First-principles data

Formula	System	Method	Remark	Electron barrier shift (positive for an increase in effective work function) [eV]
O vacancy in a TaN(001)/amorphous HfO2/TaN(001) stack	2.1 Å from the electrode's outer plane at interface 1, at a site bonded to 3 Hf + 1 Ta, 8.0×10¹³ per cm²	HSE06	one site in one model; only its sign was checked against measurements	0.07